First-principles data

Compound	Case	Method	Remark	Transition level above valence band of amorphous In3GaZn2O8 (+6/+5) [eV]
substitutional N on an O site with added H near the amorphous HfO2/amorphous In3GaZn2O8 interface	at a depth of 6.4 Å in amorphous In3GaZn2O8 from interface 1	HISS	one site in one model; a metastable level in HSE06; the passivant doesn't stay bonded at the defect; includes a wider rearrangement of the stack; its depth differs with its charge; the same calculation in HSE06 missed its lab check	1.40